DFT results

Au2 Ge1 S4 Zn1 (space group I-42m, tetragonal) by PBE0 => calculated band gap 1.3 eV
Cs3 O8 Ta1 (space group I-42m, tetragonal) by DFT (LDA) => calculated band gap 3.4 eV